## PbTiO$_3$ (R$\bar{3}$)
r2SCAN shifted to the HSE06 gap results
ordinary refractive index at 589 nm: 2.31
refractive index along the c axis at 589 nm: 2.23
measured: PbTiO3 (P4mm): refractive index = 2.6676 (at 632.8 nm, in the basal plane, 298 K), refractive index = 2.7744 (at 488 nm, along c, 298 K)

## KSr$_2$PuO$_5$ (Immm)
r2SCAN+U results
computed min. direct gap: 2.06 eV
computed electronic band gap E$_g$ with SOC included: 1.90 eV

## orthorhombic BaPtO2 (Cmcm, #63)
r²SCAN results
remark: elastically unstable
crystallographic density D$_x$: 8.28 g/cm3

## Sc5Sn (Cmmm)
r²SCAN results
shear modulus μ: 39.5 GPa
Young's modulus (Y): 98.4 GPa
Poisson's ratio ν: 0.25
crystallographic density D$_x$: 4.01 g/cm3
inverse volume compressibility: 64.7 GPa
universal anisotropy factor A$_U$: 0.84

## MgAu$_2$Sn (Pm)
r²SCAN results
electronic density of states N(E$_F$) with SO coupling: 0.33 per eV per atom

## Zr$_6$WIr$_5$ (Immm)
r²SCAN results
L* value: 78
color coordinate a*: 2
b* coordinate in CIELAB colour space: 3
colour coordinate C* (CIELAB): 4

## Cs3In2Cl7 (I4/mmm)
r2SCAN+rVV10 results
wavelength at the reflectance minimum: 650 nm
dip reflectance: 2 %

## CaIr(BO$_3$)$_2$ (R$\bar{3}$), Mössbauer signal from 193Ir nuclei
r²SCAN results
isomer shift (IS) at the Ir site relative to Ir metal: -1.37 mm/s